Simulation summary

| Formula | Space group | Theory | Result |
|---|---|---|---|
| K2MgCr2O8·2H2O | P-1 | DFT-r2SCAN | electrons per atom (filled shells, H 1s) 0.3; band centre from the valence band top (filled shells, H 1s) -6.78 eV |
| C13H4O2S5 | P-1 | r²SCAN+rVV10 | electrons per atom (filled shells, S 3p) 3.8; band centre from the valence band top (filled shells, S 3p) -3.61 eV |
| In2SiO5 | Pnnm | DFT-r2SCAN | electrons per atom (filled shells, O 2p) 5.0; band centre from the valence band top (filled shells, O 2p) -2.39 eV |
| NbMnSi | Pnma | DFT-r2SCAN | electrons per atom (filled shells, Nb 4d) 4.4; band centre from the Fermi level (filled shells, Nb 4d) -2.64 eV; electrons per atom (filled shells, Mn 3d) 5.9; band centre from the Fermi level (filled shells, Mn 3d) -2.29 eV; electrons per atom (filled shells, Si 3p) 3.0; band centre from the Fermi level (filled shells, Si 3p) -3.79 eV |
| FrAgPuSe3 | Cmcm | r²SCAN+rVV10 | electrons per atom (filled shells, Ag 4d) 9.7; band centre from the valence band top (filled shells, Ag 4d) -3.89 eV; electrons per atom (filled shells, Pu 6d) 2.4; electrons per atom (filled shells, Pu 5f) 5.1; band centre from the valence band top (filled shells, Pu 5f) -1.39 eV; electrons per atom (filled shells, Se 4p) 4.6 |
| ScRh3Sn2 | P-3m1 | DFT-r2SCAN | electrons per atom (filled shells, Sn 5p) 2.7; band centre from the Fermi level (filled shells, Sn 5p) -4.14 eV |
| Ca8Mn6Ti2O23 | Pmm2 | r²SCAN+U | electrons per atom (filled shells, Mn 3d) 4.8; band centre from the Fermi level (filled shells, Mn 3d) -4.84 eV; electrons per atom (filled shells, Ti 3d) 2.0; band centre from the Fermi level (filled shells, Ti 3d) -4.66 eV; electrons per atom (filled shells, O 2p) 5.1; band centre from the Fermi level (filled shells, O 2p) -3.64 eV |
| HfPd9In2 | P4/mmm | DFT-r2SCAN | electrons per atom (filled shells, Hf 5d) 2.7; band centre from the Fermi level (filled shells, Hf 5d) -3.05 eV; electrons per atom (filled shells, Pd 4d) 9.3; band centre from the Fermi level (filled shells, Pd 4d) -2.63 eV; electrons per atom (filled shells, In 5s) 1.2; band centre from the Fermi level (filled shells, In 5s) -5.72 eV |
| SrCaCu | Immm | DFT-r2SCAN | electrons per atom (filled shells, Cu 3d) 9.9; band centre from the Fermi level (filled shells, Cu 3d) -2.96 eV |
| Zr2Ni2AlBi | I-42d | DFT-r2SCAN | electrons per atom (filled shells, Zr 4d) 3.1; band centre from the valence band top (filled shells, Zr 4d) -1.80 eV; electrons per atom (filled shells, Ni 3d) 8.8; band centre from the valence band top (filled shells, Ni 3d) -1.89 eV; electrons per atom (filled shells, Al 3p) 2.5; band centre from the valence band top (filled shells, Al 3p) -1.68 eV |
| C7H14ClNS2Sn | P-1 | r²SCAN+rVV10 | electrons per atom (filled shells, N 2p) 3.2; band centre from the valence band top (filled shells, N 2p) -5.38 eV; electrons per atom (filled shells, H 1s) 0.7; band centre from the valence band top (filled shells, H 1s) -5.06 eV; electrons per atom (filled shells, Sn 5s) 1.1; band centre from the valence band top (filled shells, Sn 5s) -6.77 eV |
| barium vanadium sulfide | Cmc21 | DFT-r2SCAN | electrons per atom (filled shells, Ba 5p) 6.0; band centre from the valence band top (filled shells, Ba 5p) -13.13 eV; electrons per atom (filled shells, V 3d) 3.7; band centre from the valence band top (filled shells, V 3d) -2.63 eV; electrons per atom (filled shells, S 3p) 4.8; band centre from the valence band top (filled shells, S 3p) -2.88 eV |
| PdCuAgAu | P4mm | DFT-r2SCAN | electrons per atom (filled shells, Pd 4d) 9.5; band centre from the Fermi level (filled shells, Pd 4d) -2.35 eV; electrons per atom (filled shells, Cu 3d) 9.8; band centre from the Fermi level (filled shells, Cu 3d) -2.31 eV; electrons per atom (filled shells, Ag 4d) 9.9; band centre from the Fermi level (filled shells, Ag 4d) -4.43 eV |
| GdCdTiSbO7 | Imma | DFT-r2SCAN | electrons per atom (filled shells, O 2p) 5.0; band centre from the valence band top (filled shells, O 2p) -2.10 eV |
| cubic spinel cadmium indate | - | DFT-r2SCAN | electrons per atom (filled shells, O 2p) 5.0; band centre from the valence band top (filled shells, O 2p) -1.72 eV |
| TiVSe4 | P2/m | r²SCAN+rVV10 | electrons per atom (filled shells, Ti 3d) 2.7; band centre from the Fermi level (filled shells, Ti 3d) -2.76 eV; electrons per atom (filled shells, V 3d) 3.7; band centre from the Fermi level (filled shells, V 3d) -2.18 eV; electrons per atom (filled shells, Se 4p) 4.4; band centre from the Fermi level (filled shells, Se 4p) -2.92 eV |
| MgNb2Ir3 | P4/mmm | DFT-r2SCAN | electrons per atom (filled shells, Nb 4d) 4.1; band centre from the Fermi level (filled shells, Nb 4d) -3.05 eV; electrons per atom (filled shells, Ir 5d) 8.0; band centre from the Fermi level (filled shells, Ir 5d) -3.13 eV |
| YCo4Ge6 | I-42m | DFT-r2SCAN | electrons per atom (filled shells, Y 4d) 2.2; band centre from the Fermi level (filled shells, Y 4d) -3.76 eV; electrons per atom (filled shells, Co 3d) 8.0; band centre from the Fermi level (filled shells, Co 3d) -2.29 eV; electrons per atom (filled shells, Ge 4s) 1.4; band centre from the Fermi level (filled shells, Ge 4s) -9.30 eV |
| Ca3NiPt8 | R-3m | DFT-r2SCAN | electrons per atom (filled shells, Ni 3d) 8.8; band centre from the Fermi level (filled shells, Ni 3d) -1.63 eV; electrons per atom (filled shells, Pt 5d) 9.1; band centre from the Fermi level (filled shells, Pt 5d) -3.27 eV |
| BaZn3(CO3)4 | R32 | DFT-r2SCAN | electrons per atom (filled shells, O 2p) 4.9; band centre from the valence band top (filled shells, O 2p) -3.74 eV |
| BaSrPt2Ga2 | P-3m1 | DFT-r2SCAN | electrons per atom (filled shells, Ba 5p) 5.9; band centre from the Fermi level (filled shells, Ba 5p) -13.79 eV; electrons per atom (filled shells, Pt 5d) 9.2; band centre from the Fermi level (filled shells, Pt 5d) -3.24 eV; electrons per atom (filled shells, Ga 4s) 1.5; band centre from the Fermi level (filled shells, Ga 4s) -6.43 eV |
| CaMgZn | P21/c | DFT-r2SCAN | electrons per atom (filled shells, Zn 3d) 10; band centre from the Fermi level (filled shells, Zn 3d) -7.37 eV |
| LuNiGe | Pnma | DFT-r2SCAN | electrons per atom (filled shells, Lu 5d) 2.3; band centre from the Fermi level (filled shells, Lu 5d) -3.00 eV; electrons per atom (filled shells, Lu 4f) 14; band centre from the Fermi level (filled shells, Lu 4f) -4.70 eV; electrons per atom (filled shells, Ni 3d) 8.8; band centre from the Fermi level (filled shells, Ni 3d) -1.97 eV |
| ZrSeCl | Pmmn | r²SCAN+rVV10 | electrons per atom (filled shells, Zr 4d) 2.9; electrons per atom (filled shells, Se 4p) 4.4; band centre from the Fermi level (filled shells, Se 4p) -4.15 eV; electrons per atom (filled shells, Cl 3p) 5.4; band centre from the Fermi level (filled shells, Cl 3p) -4.79 eV |
| K2Pb4Si8O21 | P-1 | DFT-r2SCAN | electrons per atom (filled shells, Si 3p) 0.9; band centre from the valence band top (filled shells, Si 3p) -5.13 eV; electrons per atom (filled shells, O 2p) 5.1; band centre from the valence band top (filled shells, O 2p) -3.23 eV |
| ScNiGa4 | Cmcm | DFT-r2SCAN | electrons per atom (filled shells, Ga 4p) 2.2; band centre from the Fermi level (filled shells, Ga 4p) -4.04 eV |
| C4H8Cl4NOP | P21/c | r²SCAN+rVV10 | electrons per atom (filled shells, O 2p) 4.9; band centre from the valence band top (filled shells, O 2p) -2.67 eV; electrons per atom (filled shells, N 2p) 3.6; band centre from the valence band top (filled shells, N 2p) -4.13 eV; electrons per atom (filled shells, Cl 3p) 5.2; band centre from the valence band top (filled shells, Cl 3p) -2.37 eV |
| RbMnP3O9 | Pnma | r²SCAN+U | electrons per atom (filled shells, O 2p) 5.0; band centre from the valence band top (filled shells, O 2p) -4.24 eV |
| Y4RuCu2In | R-3m | DFT-r2SCAN | electrons per atom (filled shells, Y 4d) 2.1; band centre from the Fermi level (filled shells, Y 4d) -1.98 eV; electrons per atom (filled shells, Ru 4d) 7.6; band centre from the Fermi level (filled shells, Ru 4d) -1.77 eV; electrons per atom (filled shells, Cu 3d) 9.7; band centre from the Fermi level (filled shells, Cu 3d) -2.98 eV |
| Ti5Ta5Nb2 | P-1 | DFT-r2SCAN | electrons per atom (filled shells, Ti 3d) 2.8; band centre from the Fermi level (filled shells, Ti 3d) -1.20 eV; electrons per atom (filled shells, Ta 5d) 4.1; band centre from the Fermi level (filled shells, Ta 5d) -1.65 eV; electrons per atom (filled shells, Nb 4d) 4.5; band centre from the Fermi level (filled shells, Nb 4d) -1.64 eV |
| Ca2Ag2Ga | C2/m | DFT-r2SCAN | electrons per atom (filled shells, Ag 4d) 9.8; band centre from the Fermi level (filled shells, Ag 4d) -5.15 eV; electrons per atom (filled shells, Ga 4s) 1.6; band centre from the Fermi level (filled shells, Ga 4s) -6.16 eV; electrons per atom (filled shells, Ga 4p) 3.0; band centre from the Fermi level (filled shells, Ga 4p) -2.09 eV |
| Sc2RuRh | P4/mmm | DFT-r2SCAN | electrons per atom (filled shells, Sc 3d) 1.8; band centre from the Fermi level (filled shells, Sc 3d) -2.07 eV; electrons per atom (filled shells, Ru 4d) 7.6; band centre from the Fermi level (filled shells, Ru 4d) -1.79 eV; electrons per atom (filled shells, Rh 4d) 8.4; band centre from the Fermi level (filled shells, Rh 4d) -2.44 eV |